Calculated properties

Within r2SCAN+rVV10, Li2PmTl (space group Fm-3m) (remark: 4f moments left out) is found to have a net magnetic moment μ of 0.00 μB per atom. Within r2SCAN+U+rVV10, BrCl2Fe (space group C2/c) is found to have a G-modulus of 7 GPa and a tensile modulus of 17 GPa. AgO5SmU (space group P21/c) was studied in r2SCAN, where its ΔE_f equals -2.88 eV per atom. The (10-12) surface plane of Fe3ScSiTi (space group P63mc) was studied in r2SCAN, where its specific surface energy equals 2.27 J/m2. Within the RPA on formation and cohesion (on r2SCAN's orbitals), BeN2Ti (space group P-4m2) is found to have a RPA cohesive energy of 5.50 eV per atom. FLa (space group P321) was studied in r2SCAN, where its highest magnetic moment on any atom equals 0.17 μ_B, its net magnetization equals 0.00 T, its magnitude of the spin polarisation P at the Fermi energy equals 13 % and its min(E_non-FM) − E_FM equals 5 meV per magnetic atom. Within HSE06, orthorhombic SSn (space group Pnma) is found to have a theoretical direct gap E_g^dir of 1.48 eV and a theoretical band-gap energy (incl. SOC) of 1.16 eV. In experiments on it, the smallest direct gap is 1.3 eV (orthorhombic, approximate) and the band gap is 1.08 eV (orthorhombic). BCo2 (space group Cmcm) was studied in r2SCAN, where its theoretical energy gap equals 0.00 eV. Measurements on BCo2 (I4/mcm) find a band gap of 0 eV (a metal, no gap). Within r2SCAN, CTh (space group C2/m) is found to have a net magnetic moment μ of 0.00 μB per atom. Al6Ba3La6O35Re4Sr6 (space group C2/m) was studied in r2SCAN, where its ΔE_f equals -3.04 eV per atom. Within r2SCAN, the (001) surface of NaBaBO3 (space group C2/m) is found to have a specific surface energy of 0.59 J/m2. Within r2SCAN, La2CuSiN4 (space group P-1) is found to have a net magnetic moment μ of 0.00 μB per atom. Al3LaNi (space group I4mm) was studied in r2SCAN, where its mean atomic volume equals 19.2 Å^3/atom. Rb2Cr2Te2S (space group P2/m) was studied in r2SCAN+rVV10, where its highest magnetic moment on any atom equals 3.38 μ_B, its net magnetization equals 0.00 T and its min(E_non-FM) − E_FM equals -42 meV per magnetic atom. Fe3N4Zn (space group P-43m) (double counting: following, bands: r2scan, kelvin: 600) was studied in r2SCAN+DMFT at 600 K, paramagnetic, where its DMFT-calculated electronic gap of the paramagnet equals 0.0 eV, its m*/m_DFT from DMFT equals 1.47, its electronic specific heat coefficient γ per formula unit from dynamical mean-field theory equals 17.8 mJ/(mol K²), its long-time local moment from DMFT equals 0.39 μ_B and its DMFT instantaneous local magnetic moment equals 1.87 μ_B. NbVS3 (space group P-6m2) was studied in r2SCAN+rVV10, where its net magnetic moment μ equals 0.00 μB per atom. Ca2GaN3Sn (space group Cm) was studied in r2SCAN, where its net magnetic moment μ equals 0.00 μB per atom. C3N6Y2 (space group R-3c) was studied in r2SCAN+rVV10, where its mean atomic volume equals 16.1 Å^3/atom. Ba2Sc2Te5 (space group C2/m) was studied in r2SCAN, where its theoretical energy gap equals 0.37 eV. Within r2SCAN, Ba2CrRuO6 (space group R-3m) is found to have a ΔE_f of -2.41 eV per atom. Within r2SCAN+rVV10, the (110) surface of LiTlBr4 (space group P21/c) is found to have a specific surface energy of 0.16 J/m2. Within r2SCAN, La2Nb3Sn5 (space group Fmmm) (spin-restricted) is found to have a theoretical energy gap of 0.00 eV. Fe4LaSi2 (space group Cmmm) was studied in r2SCAN, where its mass per unit volume equals 6.31 g/cc, its formation energy ΔE_cp relative to the most competing phases equals 86 meV atom⁻¹, its cohesive energy equals 4.87 eV per atom and its Fermi-level density of states equals 0.53 per eV per atom. Fe15Pd (space group Pm-3m) was studied in r2SCAN, where its mean atomic volume equals 12.0 Å^3/atom.